[r²SCAN+rVV10] ScLaN2 (No. 166): density = 5.99 g/cm³, decomposition energy (negative if stable) = 188 meV atom⁻¹, cohesion energy = 6.24 eV per atom
[PBE] BeLa2N2 (No. 139): density = 6.32 g/cm³, decomposition energy (negative if stable) = 7 meV atom⁻¹, cohesion energy = 5.60 eV per atom, DOS at the Fermi level = 0.48 per eV per atom
[PBE] W2LiNaN2F8 (No. 115): density = 4.27 g/cm³, decomposition energy (negative if stable) = 16 meV atom⁻¹, cohesion energy = 5.05 eV per atom
[r²SCAN] PbOHCl (No. 186): density = 5.73 g/cm³, decomposition energy (negative if stable) = 38 meV atom⁻¹, cohesion energy = 3.57 eV per atom [measured: PbOHCl (laurionite, Pnma): density = 6.24 g/cm³ (specific gravity)]
[r²SCAN] Cd2ZrSc (No. 221): density = 6.92 g/cm³, decomposition energy (negative if stable) = 26 meV atom⁻¹, cohesion energy = 3.17 eV per atom, DOS at the Fermi level = 0.60 per eV per atom
[r²SCAN] FeLiP (No. 129): density = 3.71 g/cm³, decomposition energy (negative if stable) = -35 meV atom⁻¹, cohesion energy = 3.81 eV per atom, DOS at the Fermi level = 0.11 per eV per atom
[optB86b-vdW] As2PTe3I3 (P31m): density = 5.62 g/cm³, decomposition energy (negative if stable) = 30 meV atom⁻¹
[r²SCAN+rVV10] RbCl4 (I41/amd): density = 2.59 g/cm³, decomposition energy (negative if stable) = 252 meV atom⁻¹, cohesion energy = 2.04 eV per atom, DOS at the Fermi level = 0.33 per eV per atom
[PBEsol] CaLi3C2 (No. 123): density = 1.61 g/cm³, DOS at the Fermi level = 0.39 per eV per atom
[r²SCAN] PdH (No. 156): density = 9.82 g/cm³, cohesion energy = 3.30 eV per atom, DOS at the Fermi level = 0.223 per eV per atom [measured: PdH (Fm-3m): cohesive energy = 3.29 eV per atom]
[r²SCAN] BaLaAgTe3 (Cmcm): density = 6.06 g/cm³, decomposition energy (negative if stable) = -42 meV atom⁻¹, cohesion energy = 4.18 eV per atom
[r²SCAN+rVV10] BaSeCl6 (No. 166): density = 3.40 g/cm³, decomposition energy (negative if stable) = 62 meV atom⁻¹, cohesion energy = 2.98 eV per atom